## tetragonal GeBiSbSe4 in I-4m2, #119
PBEsol results
formation energy: -0.2 eV/atom

## trigonal GeSiCSn in P3m1, #156
r2SCAN results
remark: doubtful: it includes the strain energy of another functional's geometry
formation energy: 0.4 eV/atom

## orthorhombic titanium trialuminide (TiAl3) in Pmm2, #25
LDA results
formation energy: -0.3 eV/atom
lab value: TiAl3 (I4/mmm): formation enthalpy = -34 kcal/mol

## tetragonal Mn2Nd2BaO7 in I4/mmm, #139
PBE+U results
formation energy: -3.0 eV/atom

## rhombohedral OsIrLi2O6 in R-3, #148
revTPSS results
remark: doubtful: it includes the strain energy of another functional's geometry
formation energy: -1.2 eV/atom

## monoclinic Pt3GeO4 in Cm, #8
MACE-MPA-0 (machine-learned potential) results
remark: doubtful: it includes the strain energy of another functional's geometry
formation energy: -0.3 eV/atom

## HfZrO4 in I41/a
PBEsol results
remark: doubtful: it includes the strain energy of another functional's geometry
formation energy: -3.6 eV/atom

## trigonal IrRuBr6 in P-31m, #162
SevenNet-0 (machine-learned potential) results
remark: doubtful: it includes the strain energy of another functional's geometry
formation energy: -0.4 eV/atom

## trigonal HfSSe in P3m1, #156
LDA results
remark: doubtful: it includes the strain energy of another functional's geometry
formation energy: -1.6 eV/atom

## hexagonal InAsS2 in P-6m2, #187
PET-MAD-S 1.6 (machine-learned potential) results
formation energy: 0.0 eV/atom

## cubic ZrCa6O8 in Fm-3m, #225
PBEsol results
formation energy: -3.2 eV/atom

## cubic BiFePbBaO6 in F-43m, #216, ferromagnetic configuration
PBEsol results
formation energy: -1.5 eV/atom

## trigonal Bi2Mg2Ca in P-3m1, #164
PBE results
remark: doubtful: it includes the strain energy of another functional's geometry
formation energy: -0.5 eV/atom

## orthorhombic Al8As7Sb in Pmm2, #25
PBEsol results
formation energy: -0.4 eV/atom

## BiBr3 in P-3
PET-OMat-S+D3(BJ) (machine-learned potential) results
formation energy: -1.0 eV/atom
lab value: BiBr3 (P21/c): formation enthalpy = -66 kcal/mol (298 K)

## trigonal CdMnTe2 in P-3m1, #164
PBEsol results
formation energy: -0.1 eV/atom

## trigonal HgCd5S6 in P3m1, #156
PBEsol results
formation energy: -0.6 eV/atom

## hexagonal InNi2
vdW-DF results
remark: doubtful: it includes the strain energy of another functional's geometry
formation energy: 0.1 eV/atom

## TiPtS4 in P2/m
vdW-DF-C09 results
remark: doubtful: it includes the strain energy of another functional's geometry
formation energy: -1.0 eV/atom

## monoclinic ZnNSe3 in C2/m, #12
vdW-DF-cx results
remark: doubtful: it includes the strain energy of another functional's geometry
formation energy: 0.2 eV/atom

## hexagonal MoSSe in P-6m2, #187
r2SCAN+D3(BJ) results
formation energy: -0.9 eV/atom

## rhombohedral Sc2LuLaO6 in R3, #146
RPBE results
formation energy: -3.3 eV/atom

## orthorhombic VSbO5 in Amm2, #38
PBE results
formation energy: -1.7 eV/atom

## Mg2Zn3O5 in Imm2
r2SCAN results
formation energy: -2.2 eV/atom

## Zr3Nb3C2N4 in P4mm
PET-MAD-S 1.6 (machine-learned potential) results
formation energy: -1.4 eV/atom

## tetragonal Al2RuCo in P4/mmm, #123
r2SCAN results
formation energy: -0.6 eV/atom

## Hf3WTi2N6 in C2/m
LAK results
remark: doubtful: it includes the strain energy of another functional's geometry
formation energy: -1.5 eV/atom

## Ni6Sn2BiSb in Pmm2
SCAN results
remark: doubtful: it includes the strain energy of another functional's geometry
formation energy: 0.0 eV/atom

## orthorhombic Ni9PdFeMn in Amm2, #38
PBEsol results
formation energy: 0.0 eV/atom

## cubic TaPb2RuO6 in Fm-3m, #225
PBE results
formation energy: -1.6 eV/atom

## cubic CsPbCl3 in Pm-3m
LDA results
remark: doubtful: it includes the strain energy of another functional's geometry
formation energy: -1.6 eV/atom

## MnNi2O3 in P-3m1
LDA results
remark: doubtful: it includes the strain energy of another functional's geometry
formation energy: -0.9 eV/atom